DFT results

## gold zinc aluminum telluride (AuZn2AlTe4) (space group #121)
DFT-PBEsol results
hole mass (harmonic mean over directions): 0.169 m_e
shear modulus (Hill average): 22.10 GPa
Young's modulus (Hill average): 58.23 GPa
elastic constant C11: 72.11 GPa
elastic constant C12: 43.32 GPa

## intermetallic NbZn3Pt4 (space group #139)
DFT-HSE06 results
calculated band gap: 0.0 eV

## mercury cadmium sulfide (Hg3Cd5S8) (space group #160)
DFT-PBEsol results
remark: doubtful: the gap is so narrow that the bands may be inverted
mean electron mass: 0.04 m_e

## cadmium yttrium gallium silicide (Cd2Y6Ga3Si) (space group #107)
DFT-PBEsol results
remark: without LO-TO splitting
top optical phonon: 243 cm-1

## Ga2NAs (space group P3m1), +1.5% biaxial strain in the (11-20) plane
DFT-r2SCAN results
lowest optical phonon at the zone centre (negative if imaginary): 54.28 cm⁻¹

## Cu2MgSiS4 (space group #121)
DFT-PBEsol results
bulk modulus: 84 GPa

## Ni2PtAg3Bi6 (space group R-3), -0.5% biaxial strain in the (0001) plane
r2SCAN+SOC results
volume: 23 Å³/atom

## intermetallic WCu (space group #194), fixed NbCu cell
DFT-r2SCAN results
resistivity times mean free path, ρλ (in the basal plane): 8.786 10⁻¹⁶ Ω m²
resistivity times mean free path, ρλ (along c): 7.828 10⁻¹⁶ Ω m²

## Ba2CN2BrI (space group #8)
PBEsol+D3 results
calculated band gap: 3.6 eV

## Nb3Ge5As (space group #5)
rev-vdW-DF2 results
volume: 17 Å³/atom

## α-V2Zn2O7, -1.5% [001] uniaxial strain
MS-PBEl results
calculated band gap: 2.7 eV

## intermetallic DySc4 (space group #139)
DFT-HSE06 results
remark: doubtful
volume: 27 Å³/atom

## Sr3CaMg2 (space group P4/mmm), on the lattice of Ba3CaMg2
DFT-PBEsol results
remark: doubtful
Drude plasma energy (along c): 2.969 eV

## wurtzite CdTe, under +4.5% shear between [11-20] and [1-100]
DFT (LDA) results
lowest optical phonon at the zone centre (negative if imaginary): 24.55 cm⁻¹

## barium gold hydride (BaAuH3) (space group #160)
SG4 results
bulk modulus: 29 GPa

## Mg2Ni3In (space group R-3m)
DFT-PBEsol results
resistivity times mean free path, ρλ (in the basal plane): 19.67 10⁻¹⁶ Ω m²
resistivity times mean free path, ρλ (along c): 10.44 10⁻¹⁶ Ω m²
Poisson's ratio (Hill average): 0.301
longitudinal speed of sound in a polycrystal: 5.363 km/s
transverse speed of sound in a polycrystal: 2.861 km/s
elastic Debye temperature: 386.9 K

## scandium indium nitride (ScInN2) (space group #141)
PET-OMAD-S+D3(BJ) (machine-learned potential) results
bulk modulus: 192 GPa

## lithium rhodium germanide (LiRh2Ge) (space group #225)
DFT-r2SCAN results
volume: 13 Å³/atom

## sodium lanthanum bismuth sulfide (Na2LaBiS4) (space group #10), +1.5% [100] uniaxial strain, lateral dimensions fixed
DFT-PBEsol results
lowest optical phonon at the zone centre (negative if imaginary): 53.33 cm⁻¹
mean electronic relative permittivity: 6.612
long-wavelength refractive index (mean over directions): 2.571

## TaAg2Cu3 (space group P4mm)
DFT (LDA) results
density of states within about 0.2 eV of the Fermi level: 0.493 states/eV per atom

## intermetallic Mo7Ir (space group #200)
PET-MAD-S 1.6 (machine-learned potential) results
longitudinal speed of sound in a polycrystal: 5.485 km/s
transverse speed of sound in a polycrystal: 2.926 km/s
elastic Debye temperature: 389.9 K

## YIn3Sb2Te6 (space group #8)
DFT-r2SCAN results
remark: doubtful
static permittivity: 42

## Ag3SbO4 (space group #218), +2% [110] uniaxial strain
BEEF-vdW results
volume: 17 Å³/atom

## intermetallic Hf4Al3 (space group #191)
r2SCAN+rVV10 results
density of states within about 0.2 eV of the Fermi level: 0.358 states/eV per atom

## Be2TeO (space group #115)
rMS-RPBEl results
volume: 14 Å³/atom

## Ba3Hf3Sb5P (space group Cm)
optPBE-vdW results
volume: 31 Å³/atom

## Se2F (space group #12)
PET-MAD-S 1.6+D3(BJ) (machine-learned potential) results
volume: 19 Å³/atom

## intermetallic Ti4LiCu (space group #65), fixed Zr4LiCu cell
DFT-HSE06 results
remark: without LO-TO splitting
top optical phonon: 349 cm-1

## tantalum niobium carbide (TaNbC) (space group #157)
DFT-HSE06 results
calculated band gap: 0.0 eV

## intermetallic Ru3Ga (space group #225)
DFT-HSE06 results
energy of formation: -0.1 eV/atom

## erbium lutetium vanadium oxide (ErLuV2O8) (space group #82)
DFT-PBEsol results
volume: 11 Å³/atom

## Mg4TeSe3 (space group #221)
DFT-HSE06 results
lowest optical phonon at the zone centre (negative if imaginary): 58.09 cm⁻¹